[r2SCAN] PdHf₂Ge₂ [P4/mbm], (100) surface plane, d_slab = 13.1 Å: density of states within about 0.2 eV of the Fermi level = 0.491 states/eV per atom
[HSEsol] YPt2Al [R-3m], (11-20) surface, 6.5 Å film: density of states within about 0.2 eV of the Fermi level = 0.411 states/eV per atom
[r2SCAN] Zr3O2 [R-3c], (10-11) surface, 13.8 Å film: density of states within about 0.2 eV of the Fermi level = 0.442 states/eV per atom
[LDA] SrCu, (11-20) film, about 8 Å thick: density of states within about 0.2 eV of the Fermi level = 0.529 states/eV per atom